DFT results

When AgAuCuSbSe4 (I-4, no. 82) is calculated with PBEsol+D3 (remark: doubtful: it includes the strain energy of another functional's geometry), the energy of mixing from Ag2CuSbSe4 and Au2CuSbSe4 in the I-42m structure is 2.271 meV/atom.